When the sodium silver lead chloride NaAgPbCl$_4$ (Imma) is calculated with r²SCAN+rVV10 shifted to the HSE06 gap, the refractive index at 589 nm (along a) is 1.91, the refractive index at 589 nm (along b) is 1.95 and the refractive index at 589 nm (along c) is 1.93.

When BaSr2Mn2Si4O14 (C2) is calculated with r²SCAN+U, the hole mass (at 4° from c) is 4.6 m_e.

We ran r²SCAN+rVV10 on the cesium thorium uranium sulfide Cs$_2$ThUS$_6$ (Fm-3m) and found that its volume is 30 Å³/atom.

We ran DFT (r2SCAN) on NiZnGa (Pmmm) and found that its nearest neighbours (Ni–Ga) is 2.41 Å and its nearest neighbours (Ni–Zn) is 2.47 Å.

We ran r²SCAN+rVV10 on P$_2$S$_8$Yb$_3$ (P-3m1) and found that its nearest neighbours (P–S) is 2.06 Å and its nearest neighbours (Yb–S) is 2.77 Å.

We ran r²SCAN+rVV10 on intermetallic BaNiGa (C2/m) and found that its colour CIELAB (L*) is 75, its colour CIELAB (a*) is 2, its colour CIELAB (b*) is 5 and its colour CIELAB (C*) is 6.

When AcBrGeMg (R-3m) is calculated with r²SCAN+rVV10, the energy above hull is 1 meV/atom, the cohesive energy is 4.04 eV/atom, the density is 5.48 g/cm³ and the formation energy with spin-orbit coupling is -1.235 eV/atom.

When intermetallic Ti$_4$IrZn (P4/mmm) is calculated with DFT (r2SCAN), the formation energy is -0.5 eV/atom.

We ran DFT (r2SCAN) on SrTaO2N (Pmn21) and found that its volume is 13 Å³/atom.

We ran DFT (r2SCAN) on intermetallic Ti$_2$PdAl (P4/mmm) and found that its plasma frequency is 4.29 eV, its rms Fermi velocity is 4.45 ×10⁵ m/s, its resistivity times mean free path is 12.5 ×10⁻¹⁶ Ω m², its lowest plasma frequency is 3.44 eV, its highest plasma frequency is 4.66 eV and its resistivity times mean free path along best axis is 10.4 ×10⁻¹⁶ Ω m².

We ran r²SCAN shifted to the HSE06 gap on Cd$_2$MgO$_6$Te (P2$_1$/c) and found that its refractive index at long wavelengths is 1.95, its electronic permittivity is 3.80, its refractive index at 589 nm is 1.99, its birefringence at long wavelengths is 0.011, its birefringence at 589 nm is 0.011 and its Abbe number is 35.

We ran DFT (r2SCAN) on the strontium aluminum silicide Sr$_6$AlSi$_2$ (C2/m) and found that its nearest neighbours (Si–Si) is 2.41 Å, its nearest neighbours (Al–Si) is 2.74 Å, its nearest neighbours (Sr–Si) is 3.12 Å and its nearest neighbours (Sr–Al) is 3.38 Å.